Computed values

Calculations on Al substituting for Ga in Ca4GaP (space group P4/mmm) (12.5% Al) with mBEEF yield an average DOS within approximately ±0.4 eV of the Fermi level of 0.386 states/eV per atom. Calculations on a neutral Ge vacancy (site 2 of 3) in ScGe2 (space group C2/c) (48-atom cell, Ge-rich) with HSE06 (remark: doubtful: it includes the strain energy of another functional's geometry) yield a ΔE$_{f}$ of 1.38 eV. With PBEsol, we obtain for a (11-20) slab of CsLuTe$_{2}$ (space group P6$_{3}$/mmc, no. 194) (11.0 Å thin film) an ionization potential of 4.03 eV. Calculations on Pb$_{3}$CdS$_{2}$Se$_{2}$ (space group R-3m, no. 166) with HSE06 yield an a-axis length of 4.197 angstrom, a c of 41.20 angstrom, a density of 7.577 g/cm3, an average nearest-neighbor distance ⟨d$_{NN}$⟩ of 2.943 angstrom and a smallest interatomic separation of 2.810 angstrom. Calculations on substitutional Si on the In site (Si$_{In}$) in Mg$_{2}$Ni$_{3}$In$_{3}$ (space group P6$_{3}$/mcm, no. 193) (1 in every 12 substituted) with r²SCAN yield an a-axis length of 7.456 angstrom, a c of 5.499 angstrom, an average distance from the impurity site to the 15 nearest atoms of 2.989 angstrom and a volumetric strain based on volume per atom of -0.750 %. With LDA, we obtain for a neutral Ge vacancy defect (v$_{Ge}$) (site 2 of 3) in Sn$_{2}$Ge$_{3}$SSe$_{4}$ (space group Cm, no. 8) (supercell size: 30 atoms, reference: pure elements) (remark: doubtful: it includes the strain energy of another functional's geometry) a ΔE$_{f}$ of 0.63 eV. Calculations on a neutral N self-interstitial (N$_{i}$) in Y$_{9}$Al$_{3}$N$_{2}$ (space group P-3m1, no. 164) (supercell size: 28 atoms, reference: pure elements) with r2SCAN+SOC (remark: doubtful: it includes the strain energy of another functional's geometry) yield a ΔE$_{f}$ of -4.98 eV. With HISS, we obtain for a (11-20) slab of HgZn$_{3}$S$_{3}$Se (space group R3m, no. 160) (5.9 Å thin film) a calculated electronic band gap of 3.15 eV. Calculations on a neutral O self-interstitial (O$_{i}$) in YSO (space group Cmce, no. 64) (supercell size: 36 atoms, reference: pure elements) with HSE06 yield a ΔE$_{f}$ of -0.67 eV. Calculations on Co substituting for Ni in Ni3N (space group P6322) (1 in 18) with r²SCAN yield a substitution energy of 0.38 eV. With PBEsol, we obtain for HfIrCoIn (space group Imm2, no. 44) an average DOS within approximately ±0.4 eV of the Fermi level of 0.460 states/eV per atom, a spin polarization around the Fermi energy of 25.65 %, a shear modulus (VRH average) of 72.72 GPa, a Young's modulus E in the Hill approximation of 193.8 GPa, an elastic stiffness constant C$_{11}$ of 250.6 GPa and an elastic stiffness constant C$_{12}$ of 164.9 GPa. Calculations on Ca$_{2}$Zn$_{3}$ (space group P4/mbm, no. 127) with SevenNet-0 (machine-learned potential) (remark: doubtful: it relaxed to a cell whose proportions differ from the given one's by over 8%) yield a shear modulus (VRH average) of 10.80 GPa, a Young's modulus E in the Hill approximation of 29.44 GPa, an elastic stiffness constant C$_{11}$ of 42.78 GPa, an elastic stiffness constant C$_{12}$ of 34.37 GPa, an elastic stiffness constant C$_{13}$ of 32.52 GPa and an elastic stiffness constant C$_{33}$ of 39.58 GPa.